First-principles data

Hf4PdCu(110) slab (#123), 6.7 Å film | N12 (remark: doubtful: it includes the strain energy of another functional's geometry) | surface energy: 2.1 J/m²
GaAlAsSb(010) slab (#8), 10.6 Å film | PBEsol | surface energy: 0.5 J/m²
Ca2MoO5(100) slab (#5), 8.6 Å film | LAK (remark: doubtful: it includes the strain energy of another functional's geometry) | surface energy: 1.1 J/m²
Rh3Si(101) slab (#140), 10.8 Å film | LDA (remark: doubtful: it includes the strain energy of another functional's geometry) | surface energy: 2.4 J/m²
Ag5F6(010) slab (#12), 14.6 Å film | HISS (remark: doubtful: it includes the strain energy of another functional's geometry) | surface energy: 0.5 J/m²
MgTi2Pt2(100) slab (#127), 7.5 Å film | HSE12s (remark: doubtful: it includes the strain energy of another functional's geometry) | surface energy: 2.3 J/m²
Cd2OSe(110) slab (#122), 3.9 Å film | HISS (remark: doubtful: it includes the strain energy of another functional's geometry) | surface energy: 0.4 J/m²
TaSi2C3 (I-4m2), (100) surface, 4.8 Å film | r2SCAN | surface energy: 2.0 J/m²
MgCd2ZnSe4(11-20) slab (#156), 10.5 Å film | HISS (remark: doubtful: it includes the strain energy of another functional's geometry) | surface energy: 0.3 J/m²
SrTeF6(010) slab (#12), 9.5 Å film | r2SCAN | surface energy: 0.4 J/m²
FeCuAl(100) slab (#129), 7.3 Å film | SCAN+rVV10 (remark: doubtful: it includes the strain energy of another functional's geometry) | surface energy: 2.3 J/m²
La2NiZnO6(11-20) slab (#148), 11.0 Å film | LDA (remark: doubtful: it includes the strain energy of another functional's geometry) | surface energy: 1.4 J/m²